BaSrIrO4 in I4mm was studied in DFT-PBEsol, where its unit cell dimension a equals 3.951 Å, its unit-cell edge length c equals 12.96 Å, its crystal density equals 7.897 g cm⁻³, its mean NN distance equals 2.162 Å, its shortest Ba nearest-neighbour distance equals 2.532 Å and its longest Ba–X distance (X = first-shell neighbor) equals 2.853 Å.
Within DFT-PBE, Cr3Si-type Ti3Pt (+3% uniaxial strain along [111], other dimensions held) is found to have a theoretical band gap of 0.00 eV. In experiments on unstrained Ti3Pt (A15, Pm-3n), the band gap is 0 eV (a metal, no gap).